Relaxed structures from a DFT study of Ga on Hf's site near the interface of amorphous HfO2 on amorphous InGaZnO4

They can include metastable forms and reference structures, such as a clean host or a free molecule. Learned potentials proposed many of the starting structures, and made any amorphous part.

A periodic cell (Ga21Hf39In20O160Zn20, charge +1), relaxed in r2SCAN:
260
Lattice="11 0 0 0 11 0 0 0 26.3517" pbc="T T T"
O 2.475 1.16 0.115
O 6.082 8.464 0.128
In 1.692 9.161 0.335
O 5.09 0.148 0.396
O 4.481 5.767 0.465
Ga 0.953 4.307 0.642
O 3.524 8.317 0.575
In 9.527 2.196 0.853
O 10.398 5.556 0.887
Zn 5.1 2.054 0.974
O 0.162 7.936 1.154
O 7.664 9.829 1.498
O 7.205 5.506 1.708
Zn 7.003 7.6 1.656
In 4.826 9.649 1.8
O 1.917 5.403 1.871
In 9.717 9.588 1.869
O 0.78 10.313 1.851
Zn 7.278 0.651 2.011
O 0.778 2.938 2.015
In 1.838 1.123 2.162
In 3.705 6.66 2.185
O 3.681 2.228 2.33
O 6.616 2.467 2.262
Ga 9.014 5.54 2.265
O 8.808 7.497 2.346
Ga 0.695 6.727 2.462
O 9.282 0.89 2.613
O 9.209 3.688 2.675
Zn 6.161 4.239 2.814
O 5.37 7.848 2.802
Zn 2.962 3.882 2.909
O 3.204 10.472 2.898
O 2.027 7.854 3.027
O 5.869 10.92 3.359
O 4.543 4.978 3.464
O 10.495 5.952 3.647
Ga 1.605 9.6 3.604
Zn 4.265 0.971 3.773
Zn 8.088 2.486 3.815
In 0.085 3.867 3.821
O 10.375 9.327 3.936
O 1.196 0.649 4.16
O 7.683 6.023 4.548
In 9.138 7.639 4.537
In 10.162 0.409 4.625
O 1.991 4.105 4.578
In 5.789 7.213 4.761
Ga 6.825 10.412 4.824
O 6.743 3.282 5.03
O 3.662 6.868 4.962
O 7.298 8.691 4.971
O 8.148 0.72 5.212
O 10.217 2.647 5.227
O 3.708 1.746 5.442
O 2.037 9.428 5.453
In 3.648 4.858 5.574
Ga 7.259 4.823 5.878
In 2.005 0.632 6.144
Zn 5.399 2.199 6.095
Ga 3.003 8.034 6.171
O 5.956 0.11 6.314
O 5.637 5.626 6.318
O 9.922 7.538 6.489
O 10.947 10.764 6.518
O 4.77 8.485 6.729
Zn 0.387 8.82 6.8
Ga 10.627 3.077 6.973
Ga 7.72 1 7.082
O 8.328 4.904 7.388
O 1.828 7.459 7.446
O 0.066 4.791 7.45
Ga 4.879 10.161 7.479
O 0.985 1.94 7.646
O 3.277 4.513 7.593
Ga 9.745 6.117 7.599
O 6.45 2.264 7.713
Zn 5.559 6.97 7.741
O 3.132 10.711 7.723
O 9.176 2.183 7.773
Zn 1.735 5.626 8.114
O 8.441 10.608 8.057
In 10.376 0.411 8.462
O 7.204 7.276 8.693
In 7.788 3.483 8.926
O 0.581 9.561 8.852
O 5.744 10.429 9.052
Zn 2.014 2.284 9.198
Ga 4.192 4.538 9.277
O 4.508 6.447 9.269
O 10.245 6.693 9.34
In 7.553 9.203 9.259
Ga 2.367 9.998 9.278
Zn 5.49 1.403 9.454
O 3.924 2.68 9.569
O 6.091 4.482 10.023
O 3.641 8.907 10.01
O 2.398 5.397 10.128
Ga 10.885 8.35 10.081
O 2.153 0.471 10.309
O 7.169 1.97 10.281
O 10.078 0.951 10.431
Ga 3.149 7.145 10.547
O 9.015 3.978 10.587
In 6.328 6.6 10.559
O 9.261 9.056 10.609
Ga 9.627 5.7 10.787
O 1.329 2.756 10.98
O 1.385 7.912 11.073
O 6.482 8.778 11.097
Ga 4.912 9.847 11.111
O 5.066 0.672 11.326
In 8.287 0.646 11.364
Zn 0.638 0.613 11.57
In 3.39 1.833 11.597
O 8.177 6.438 11.629
Zn 6.759 3.341 11.705
Ga 1.704 4.415 11.656
O 10.993 5.215 11.917
O 4.545 6.748 11.889
O 3.492 3.912 12.16
In 9.863 3.222 12.433
In 8.565 8.445 12.551
O 0.277 9.952 12.57
O 4.214 9.411 12.786
O 7.923 2.165 12.894
Ga 4.466 5.225 12.885
Ga 1.048 8.327 12.96
O 8.067 10.501 13.035
O 10.768 1.553 13.214
O 6.192 4.526 13.155
O 2.646 1.01 13.353
O 2.008 6.692 13.438
O 10.38 7.486 13.362
Zn 5.506 8.239 13.468
O 1.17 3.917 13.606
Zn 7.763 5.793 13.716
O 7.206 7.621 13.852
O 9.376 4.592 13.987
Zn 10.252 10.71 13.952
Hf 0.212 5.727 14.124
Zn 3.272 10.311 14.162
Hf 1.415 2.12 14.467
Hf 7.416 0.964 14.62
O 4.255 5.507 14.717
O 1.839 8.851 14.746
O 5.646 2.243 15.052
Hf 2.987 7.126 15.251
O 4.704 8.216 15.312
Hf 5.673 4.224 15.376
O 8.958 10.867 15.398
O 0.66 0.304 15.534
O 8.418 2.344 15.731
O 7.332 5.211 15.704
O 6.084 10.829 15.732
O 1.64 5.664 15.817
O 2.867 2.596 15.866
O 0.075 2.774 15.936
O 10.19 6.008 15.915
O 3.35 10.716 16.077
Hf 9.194 4.252 16.184
Hf 4.515 1.255 16.512
Hf 9.991 1.138 16.58
Hf 1.298 9.725 16.708
Hf 5.838 9.031 16.758
O 7.513 8.038 16.915
O 2.406 7.845 17.134
O 10.81 8.248 17.127
O 5.368 4.226 17.312
Hf 0.601 6.392 17.439
Hf 1.763 3.325 17.495
O 10.889 4.323 17.641
O 10.459 10.587 17.844
O 5.08 7.388 17.88
O 8.314 4.596 17.956
O 5.826 1.431 18.055
Hf 6.769 6.094 18.09
Hf 9.043 8.741 18.125
O 9.332 1.969 18.32
O 3.472 2.247 18.293
O 2.249 10.221 18.367
O 2.12 5.128 18.538
O 5.103 9.889 18.544
O 7.953 10.386 18.579
O 1.028 1.952 18.675
Hf 3.519 8.48 18.937
Hf 5.223 3.209 19.12
O 8.126 7.15 19.163
Hf 9.829 3.783 19.296
O 10.602 6.087 19.317
Hf 9.625 0.412 19.646
Hf 2.56 0.813 19.692
O 5.853 5.265 19.655
O 1.681 7.744 19.699
Hf 6.28 0.236 19.756
O 9.982 8.843 19.966
O 6.831 2.456 20.137
Hf 1.411 5.729 20.375
O 4.551 1.23 20.464
O 8.628 4.766 20.534
O 0.475 0.143 20.596
O 4.283 7.528 20.584
O 4.103 3.849 20.724
O 0.446 3.987 20.689
O 3.019 9.915 20.655
O 9.606 2.215 20.809
O 8.069 0.107 20.947
Hf 9.285 6.679 20.88
Hf 0.773 9.088 21.051
O 2.285 1.939 21.397
Hf 4.725 5.663 21.519
O 5.887 9.955 21.549
Hf 7.612 3.429 21.71
O 0.187 6.968 21.748
Hf 0.376 2.188 21.834
O 7.891 7.786 21.828
O 2.593 5.909 21.98
Hf 4.22 8.952 22.127
Hf 4.151 2.44 22.294
O 6.543 5.095 22.259
Hf 7.889 9.731 22.431
O 10.092 9.456 22.536
O 2.091 8.637 22.602
O 6.142 2.377 22.806
O 9.018 5.594 22.855
O 5.115 7.258 22.974
O 4.141 4.248 23.235
O 0.566 0.75 23.368
O 8.632 2.854 23.364
O 0.4 3.333 23.475
Hf 7.305 6.631 23.491
Hf 1.547 6.912 23.458
O 3.408 1.533 23.975
O 8.544 10.916 24.03
O 7.186 8.642 24.116
O 4.197 9.364 24.224
Hf 9.725 4.348 24.36
Hf 10.448 10.318 24.355
O 6.134 0.286 24.484
O 0.146 5.931 24.626
Hf 7.135 2.079 24.66
O 3.052 6.455 24.705
Ga 4.311 0.125 24.935
Hf 1.249 1.933 24.923
O 5.924 5.886 24.869
O 0.628 8.516 24.89
Hf 4.074 4.542 25.231
O 8.509 6.273 25.241
Hf 4.708 7.579 25.216
O 5.536 3.082 25.676
O 8.281 3.598 25.723
Hf 7.341 10.017 25.731
O 2.432 10.922 25.679
O 10.833 0.738 25.846
O 2.336 3.722 25.817
O 10.823 3.267 25.899
Hf 10.169 7.201 25.868
O 9.322 9.169 25.896
Zn 7.007 4.993 26.233
O 7.886 1.04 26.343

A periodic cell (Ga21Hf39In20O160Zn20, charge +1), relaxed in r2SCAN:
260
Lattice="11 0 0 0 11 0 0 0 26.3517" pbc="T T T"
O 7.842 0.999 0.024
O 6.055 8.389 0.142
In 1.717 9.312 0.188
O 4.415 5.781 0.492
O 5.201 0.069 0.565
Ga 0.961 4.218 0.669
O 3.446 8.309 0.665
In 9.385 2.213 0.899
O 10.419 5.536 0.865
Zn 5.248 2.043 1.018
O 0.23 7.942 1.08
O 7.668 9.754 1.526
Zn 7.023 7.54 1.649
O 7.22 5.439 1.732
In 9.733 9.559 1.844
O 0.778 10.271 1.837
O 1.905 5.338 1.868
In 4.826 9.54 1.893
In 1.935 1.006 1.956
O 0.899 2.851 2.027
Zn 7.272 0.557 2.087
O 3.719 2.119 2.245
Ga 9.042 5.5 2.247
O 6.722 2.432 2.292
In 3.669 6.593 2.286
O 8.848 7.453 2.303
Ga 0.685 6.704 2.387
O 9.274 0.844 2.627
O 9.267 3.642 2.646
O 5.402 7.745 2.825
Zn 2.957 3.741 2.908
Zn 6.221 4.19 2.916
O 3.207 10.408 2.913
O 1.986 7.771 3.113
O 5.873 10.857 3.418
O 4.525 4.849 3.462
O 10.507 5.905 3.609
Ga 1.585 9.557 3.587
Zn 4.247 0.908 3.769
In 0.138 3.825 3.798
Zn 8.177 2.441 3.87
O 10.402 9.291 3.915
O 1.235 0.625 4.104
O 7.717 5.997 4.549
In 9.191 7.595 4.515
In 10.211 0.379 4.597
O 2.018 4.042 4.589
In 5.846 7.208 4.802
O 3.717 6.822 4.931
Ga 6.873 10.384 4.863
O 6.777 3.282 5.007
O 7.363 8.666 4.979
O 8.192 0.696 5.229
O 10.205 2.641 5.203
O 3.745 1.733 5.422
O 2.056 9.402 5.441
In 3.686 4.807 5.558
Ga 7.297 4.808 5.891
In 2.027 0.609 6.1
Zn 5.437 2.171 6.083
Ga 3.025 7.996 6.123
O 5.992 0.092 6.334
O 5.673 5.605 6.325
O 9.963 7.51 6.471
O 10.971 10.742 6.5
O 4.794 8.463 6.699
Zn 0.423 8.796 6.785
Ga 10.648 3.055 6.953
Ga 7.754 0.985 7.096
O 0.099 4.765 7.435
O 8.363 4.89 7.396
O 1.867 7.425 7.415
Ga 4.894 10.135 7.474
O 1.012 1.92 7.614
O 3.314 4.489 7.58
Ga 9.789 6.096 7.589
O 6.483 2.261 7.701
Zn 5.569 6.953 7.746
O 3.151 10.698 7.701
O 9.206 2.168 7.773
Zn 1.77 5.601 8.093
O 8.469 10.59 8.065
In 10.41 0.39 8.45
O 7.209 7.269 8.699
O 0.606 9.533 8.836
In 7.813 3.47 8.932
O 5.758 10.412 9.046
Zn 2.038 2.265 9.171
Ga 4.217 4.521 9.271
O 4.521 6.431 9.268
O 10.267 6.681 9.331
In 7.57 9.193 9.267
Ga 2.389 9.987 9.26
Zn 5.51 1.384 9.447
O 3.947 2.663 9.557
O 6.109 4.47 10.021
O 3.658 8.896 10.002
O 2.406 5.388 10.109
Ga 10.906 8.335 10.077
O 2.165 0.458 10.29
O 7.184 1.957 10.281
O 10.097 0.927 10.417
Ga 3.157 7.134 10.539
O 9.043 3.969 10.581
In 6.336 6.593 10.565
O 9.284 9.038 10.611
Ga 9.643 5.695 10.779
O 1.352 2.742 10.956
O 1.402 7.904 11.079
O 6.499 8.777 11.103
Ga 4.922 9.835 11.116
O 5.075 0.662 11.32
In 8.312 0.644 11.369
Zn 0.655 0.609 11.562
In 3.401 1.826 11.583
Ga 1.711 4.401 11.634
O 8.191 6.427 11.623
Zn 6.745 3.326 11.706
O 0.011 5.217 11.909
O 4.546 6.747 11.882
O 3.504 3.911 12.137
In 9.864 3.227 12.438
In 8.581 8.443 12.553
O 0.299 9.961 12.583
O 4.222 9.408 12.792
O 7.926 2.167 12.895
Ga 4.457 5.228 12.885
Ga 1.061 8.332 12.967
O 8.112 10.506 13.049
O 6.183 4.527 13.146
O 10.78 1.56 13.202
O 2.661 1.01 13.344
O 10.394 7.484 13.356
O 2.015 6.705 13.464
Zn 5.511 8.24 13.486
O 1.193 3.921 13.587
Zn 7.767 5.788 13.684
O 7.213 7.618 13.839
O 9.393 4.6 13.979
Zn 10.257 10.724 13.953
Hf 0.229 5.723 14.12
Zn 3.283 10.316 14.17
Hf 1.431 2.125 14.455
Hf 7.438 0.986 14.639
O 4.254 5.526 14.714
O 1.846 8.863 14.762
O 5.663 2.276 15.074
Hf 2.982 7.135 15.283
O 4.701 8.222 15.327
Hf 5.678 4.255 15.379
O 8.984 10.905 15.418
O 0.679 0.329 15.541
O 8.443 2.374 15.735
O 7.347 5.225 15.655
O 6.097 10.857 15.734
O 2.884 2.623 15.841
O 1.648 5.644 15.846
O 0.103 2.82 15.921
O 10.2 6.03 15.902
O 3.377 10.728 16.083
Hf 9.179 4.29 16.183
Hf 4.514 1.291 16.517
Hf 10.023 1.184 16.598
Hf 1.288 9.736 16.712
Hf 5.801 9.079 16.773
O 7.472 8.069 16.923
O 10.786 8.274 17.121
O 2.378 7.858 17.155
O 5.392 4.333 17.325
Hf 0.579 6.419 17.441
Hf 1.747 3.37 17.454
O 10.852 4.341 17.661
O 8.277 4.648 17.949
O 5.048 7.458 17.926
O 10.441 10.611 17.85
O 5.846 1.511 18.041
Hf 6.721 6.159 18.113
Hf 9.02 8.785 18.113
O 9.304 1.996 18.324
O 3.462 2.327 18.268
O 2.229 10.256 18.365
O 5.077 9.963 18.549
O 1.013 1.944 18.577
O 2.081 5.151 18.564
O 7.922 10.421 18.563
Hf 3.502 8.54 19.01
Hf 5.218 3.273 19.121
O 8.101 7.213 19.175
Hf 9.76 3.812 19.3
O 10.564 6.14 19.311
Hf 6.263 0.283 19.731
Hf 9.6 0.438 19.654
Hf 2.516 0.871 19.663
O 5.795 5.382 19.683
O 1.654 7.776 19.724
O 9.959 8.898 19.963
O 6.819 2.561 20.168
O 4.531 1.3 20.357
Hf 1.347 5.75 20.378
O 8.568 4.828 20.529
O 0.453 0.193 20.613
O 0.357 4.033 20.721
O 4.252 7.659 20.682
O 2.962 9.963 20.653
O 9.599 2.234 20.802
O 4.155 3.893 20.766
O 8.038 0.136 20.932
Hf 9.235 6.725 20.875
Hf 0.755 9.126 21.047
O 2.219 2.091 21.307
Hf 4.658 5.785 21.526
O 5.864 9.991 21.548
Hf 7.557 3.542 21.77
O 0.132 6.99 21.764
Hf 0.34 2.215 21.854
O 7.832 7.782 21.857
O 2.555 5.911 21.977
Hf 4.148 2.396 22.209
O 6.425 5.162 22.303
Hf 4.123 9.171 22.296
Hf 7.792 9.747 22.405
O 10.012 9.485 22.528
O 2.049 8.652 22.61
O 3.638 0.418 22.754
O 6.122 2.389 22.825
O 8.892 5.525 22.893
O 5.005 7.364 23.085
O 3.995 4.11 23.331
O 0.545 0.722 23.412
O 8.615 2.837 23.352
O 0.352 3.288 23.547
Hf 1.511 6.915 23.455
Hf 7.23 6.661 23.554
O 3.377 1.26 23.959
O 8.427 10.997 24.015
O 7.179 8.677 24.124
Hf 10.323 10.307 24.33
Hf 9.677 4.322 24.376
O 3.992 9.331 24.493
O 6.001 0.248 24.581
Hf 7.126 1.978 24.624
O 0.074 5.944 24.579
O 2.946 6.356 24.746
O 5.855 5.825 24.891
O 0.588 8.557 24.853
Hf 1.136 1.837 25.01
Ga 4.232 0.035 25.256
Hf 4.036 4.459 25.266
O 8.455 6.289 25.29
Hf 4.582 7.488 25.336
O 5.489 3 25.68
O 8.223 3.555 25.714
Hf 7.259 9.986 25.775
O 10.782 0.663 25.895
O 2.351 3.468 25.88
Hf 10.155 7.207 25.866
O 9.273 9.164 25.87
O 10.769 3.211 25.962
O 2.445 0.377 26.149
Zn 6.983 4.976 26.243

A periodic cell (Ga21Hf39In20O160Zn20, charge +1), relaxed in r2SCAN:
260
Lattice="11 0 0 0 11 0 0 0 26.3517" pbc="T T T"
O 6.008 8.427 0.149
In 1.621 9.436 0.113
O 5.337 0.082 0.482
O 4.325 5.748 0.509
O 3.377 8.391 0.527
Ga 0.869 4.106 0.73
O 10.337 5.422 0.8
Zn 5.206 2.036 0.984
In 9.061 2.412 1.037
O 0.208 7.926 1.064
O 7.725 9.781 1.481
Zn 7.007 7.591 1.636
O 7.192 5.471 1.757
In 9.763 9.513 1.81
In 4.769 9.569 1.775
O 1.849 5.35 1.879
O 0.795 10.278 1.902
In 1.967 1.031 1.977
Zn 7.247 0.526 2.11
O 6.845 2.47 2.09
O 0.973 2.881 2.185
O 3.775 2.137 2.296
Ga 9.021 5.558 2.274
In 3.661 6.581 2.296
O 8.821 7.474 2.317
Ga 0.723 6.755 2.4
O 9.2 0.955 2.721
O 9.254 3.742 2.763
O 5.36 7.792 2.794
Zn 2.922 3.752 2.92
Zn 6.222 4.136 2.88
O 3.244 10.433 2.918
O 2.036 7.809 3.099
O 5.894 10.883 3.428
O 4.543 4.837 3.46
O 10.527 5.983 3.609
Ga 1.633 9.588 3.59
Zn 4.266 0.908 3.802
In 0.145 3.911 3.87
O 10.371 9.3 3.913
Zn 8.273 2.427 3.983
O 1.258 0.62 4.134
O 7.73 6.01 4.549
In 9.183 7.625 4.533
In 10.227 0.363 4.593
O 2.03 4.078 4.644
In 5.845 7.201 4.756
O 3.729 6.817 4.933
Ga 6.873 10.391 4.881
O 6.784 3.269 4.972
O 7.34 8.666 4.988
O 10.201 2.664 5.227
O 8.214 0.668 5.292
O 3.75 1.747 5.445
O 2.066 9.398 5.448
In 3.719 4.8 5.568
Ga 7.304 4.802 5.868
In 2.033 0.618 6.12
Zn 5.448 2.164 6.094
Ga 3.035 7.991 6.126
O 5.686 5.599 6.316
O 5.989 0.091 6.355
O 9.962 7.524 6.487
O 10.98 10.747 6.513
O 4.793 8.46 6.718
Zn 0.435 8.802 6.787
Ga 10.649 3.061 6.978
Ga 7.761 0.978 7.129
O 8.367 4.887 7.381
O 1.871 7.427 7.418
O 0.099 4.774 7.452
Ga 4.891 10.129 7.49
O 1.016 1.929 7.633
O 3.329 4.5 7.597
Ga 9.785 6.104 7.594
O 6.495 2.272 7.705
Zn 5.584 6.948 7.736
O 3.154 10.709 7.716
O 9.213 2.171 7.799
Zn 1.779 5.604 8.088
O 8.479 10.597 8.106
In 10.422 0.396 8.462
O 7.222 7.267 8.7
O 0.611 9.54 8.844
In 7.823 3.482 8.934
O 5.76 10.415 9.063
Zn 2.055 2.274 9.18
Ga 4.226 4.53 9.283
O 4.54 6.437 9.275
O 10.267 6.689 9.337
In 7.578 9.189 9.278
Ga 2.39 9.992 9.27
Zn 5.525 1.397 9.452
O 3.962 2.671 9.565
O 6.122 4.475 10.037
O 3.667 8.899 9.991
O 2.416 5.403 10.125
Ga 10.909 8.342 10.078
O 2.183 0.464 10.303
O 7.201 1.964 10.283
O 10.112 0.944 10.428
Ga 3.168 7.146 10.54
O 9.037 3.982 10.596
In 6.351 6.599 10.565
O 9.292 9.05 10.622
Ga 9.646 5.706 10.784
O 1.375 2.753 10.966
O 1.409 7.924 11.079
O 6.506 8.785 11.111
Ga 4.932 9.856 11.094
O 5.101 0.679 11.327
In 8.327 0.653 11.373
Zn 0.67 0.634 11.567
In 3.422 1.834 11.589
Ga 1.724 4.414 11.646
O 8.2 6.444 11.63
Zn 6.773 3.345 11.706
O 0.009 5.222 11.919
O 4.562 6.761 11.891
O 3.528 3.92 12.14
In 9.867 3.249 12.456
In 8.592 8.46 12.563
O 0.304 9.989 12.589
O 4.216 9.428 12.763
O 7.944 2.186 12.902
Ga 4.484 5.234 12.882
Ga 1.068 8.361 12.961
O 8.143 10.528 13.068
O 10.804 1.59 13.211
O 6.213 4.543 13.165
O 2.694 1.032 13.361
O 10.405 7.507 13.366
Zn 5.509 8.242 13.43
O 2.015 6.729 13.454
O 1.219 3.954 13.586
Zn 7.779 5.816 13.705
O 7.21 7.633 13.831
O 9.382 4.625 14.004
Zn 10.269 10.758 13.959
Hf 0.228 5.743 14.124
Zn 3.323 10.335 14.174
Hf 1.458 2.156 14.452
Hf 7.471 1.018 14.653
O 4.258 5.537 14.71
O 1.863 8.899 14.749
O 5.689 2.297 15.078
Hf 2.991 7.15 15.251
O 4.692 8.264 15.269
Hf 5.682 4.271 15.377
O 9.021 10.947 15.444
O 0.71 0.366 15.551
O 7.321 5.296 15.736
O 8.465 2.41 15.754
O 1.642 5.672 15.822
O 6.13 10.912 15.751
O 2.908 2.642 15.858
O 0.127 2.857 15.898
O 10.197 6.052 15.916
O 3.447 10.744 16.098
Hf 9.19 4.319 16.219
Hf 4.538 1.336 16.541
Hf 10.064 1.236 16.625
Hf 5.761 9.133 16.729
Hf 1.284 9.751 16.681
O 7.459 8.183 16.811
O 2.386 7.871 17.121
O 10.801 8.307 17.064
O 5.37 4.285 17.311
Hf 0.599 6.443 17.43
Hf 1.755 3.373 17.46
O 10.846 4.323 17.666
O 5.037 7.466 17.844
O 10.411 10.63 17.852
O 8.275 4.666 17.986
Hf 6.7 6.16 18.001
Hf 9.002 8.87 17.989
O 5.833 1.515 18.11
O 9.31 2.036 18.345
O 3.47 2.322 18.316
O 2.22 10.236 18.351
O 1.025 1.883 18.492
O 2.094 5.167 18.525
O 5.062 9.967 18.568
O 7.908 10.465 18.572
Hf 3.471 8.544 18.93
O 8.067 7.266 19.031
Hf 5.235 3.304 19.175
O 10.578 6.113 19.247
Hf 9.739 3.865 19.343
Hf 2.513 0.865 19.643
O 5.782 5.394 19.595
Hf 9.534 0.478 19.655
O 1.646 7.764 19.679
Hf 6.22 0.287 19.774
O 9.949 8.821 19.866
O 6.836 2.659 20.216
Hf 1.351 5.725 20.362
O 4.525 1.291 20.508
O 0.395 0.19 20.555
O 8.646 4.936 20.628
O 4.281 7.685 20.57
O 0.427 3.969 20.671
Hf 9.254 6.902 20.676
O 2.916 9.985 20.671
O 9.553 2.272 20.843
O 4.078 3.92 20.763
O 7.993 0.107 20.952
Hf 0.751 9.139 21.012
O 2.217 1.944 21.344
Hf 4.677 5.819 21.412
O 5.801 9.988 21.581
O 0.096 6.89 21.717
Hf 0.322 2.165 21.864
Hf 7.631 3.581 21.88
O 2.592 5.997 21.893
O 7.874 7.715 21.896
O 6.4 5.195 22.224
Hf 4.1 9.027 22.191
Hf 4.057 2.462 22.294
O 10.084 9.378 22.395
Hf 7.728 9.692 22.419
O 2.007 8.61 22.567
O 6.069 2.497 22.85
O 4.961 7.324 22.993
O 4.281 4.423 23.237
O 8.672 5.172 23.155
O 0.507 0.671 23.328
O 2.895 3.919 23.408
Hf 1.449 6.854 23.431
O 8.605 2.639 23.451
O 0.368 3.183 23.586
Hf 7.196 6.598 23.567
O 3.312 1.336 23.923
O 8.485 10.785 23.97
O 7.017 8.646 24.103
Hf 10.374 10.16 24.228
O 4.025 9.412 24.322
O 6.051 0.284 24.483
Hf 9.741 4.102 24.47
O 0.011 5.819 24.533
Hf 7.015 2.066 24.672
O 2.938 6.407 24.72
O 0.571 8.383 24.773
Hf 1.36 1.67 24.948
O 5.788 5.886 24.907
Ga 4.258 0.146 25.103
Hf 3.903 4.528 25.32
Hf 4.561 7.599 25.254
O 8.35 6.476 25.355
O 5.376 3.045 25.652
Hf 7.3 10 25.731
O 0.269 0.159 25.773
O 8.148 3.627 25.784
Hf 10.146 7.134 25.842
O 9.296 9.114 25.837
O 2.286 3.451 26.007
O 10.733 2.876 26.08
O 7.939 0.992 26.244
Zn 6.975 5.131 26.245
O 2.672 0.433 26.252
